Computed values

Compound	Symmetry	Functional	net magnetization [μB per atom]
LaRhSi	#109	r2SCAN meta-GGA	0.00